compound, symmetry, system, method, lattice parameter a [Å], c-axis length [Å], mean distance between the dopant and its 22 nearest neighbours [Å], change in average atomic volume [%]
Sc2O2Se, #139, "substitutional iodine impurity at the selenium site (ISe), 1/5 substitution", DFT (r2SCAN), 3.649, 11.32, 3.395, 2.153